First-principles data

Q: What does DFT (PBEsol) give for Ru4Pt2NiAl7 (P4mm) (at 6 GPa)?
A: The electronic DOS in a window of about ±0.4 eV centered on the Fermi energy is 0.433 states/eV per atom.